{"compound": "Re₂GaC", "space_group": "P6₃/mmc, #194", "method": "MS1", "energy of formation [eV per atom]": 0.44}
{"compound": "NbCuSn", "space_group": "P63/mmc", "method": "HSE06", "volume [Å³ per atom]": 16.9}
{"compound": "Cu₂CdSnSe₃S", "space_group": "Cm, #8", "method": "r2SCAN", "highest zone-centre vibration of the computed cell [cm⁻¹]": 309.3, "energy of mixing from Cu2CdSnSe4 and Cu2CdSnS4 in the I-42m structure [meV/atom]": 1.990}
{"compound": "Hf₂MnFeRu₄", "space_group": "I4/mmm, #139", "method": "PET-OMat-S (machine-learned potential)", "shear modulus (Hill average) [GPa]": 95.52, "Young's modulus (Hill average) [GPa]": 247.8, "elastic constant C11 [GPa]": 319.0, "elastic constant C12 [GPa]": 150.9, "elastic constant C13 [GPa]": 148.3, "elastic constant C33 [GPa]": 298.7}